Computed values

crystal; system; method; Fröhlich scattering fraction for holes in the impurity-free crystal at room temperature [%]; intrinsic hole–polar-phonon scattering rate at room temperature [per ps]; AMSET thermopower at room temperature for 10¹⁹ cm⁻³ hole doping [uV/K]
cubic spinel zinc gallate; temperature: 300, bands: hse06, carriers: holes, doping: 19; AMSET (r2SCAN's bands fitted to HSE06's, with spin-orbit coupling); 75; 43.1; 555